Calculated properties

1. ReMoS4, two-dimensional (2D) nanosheet: DFT (PBEsol) heat of formation -0.65 eV/atom
2. RuSi2 (Fm-3m): DFT (PBEsol) mean atomic volume 14.9 Å³ per atom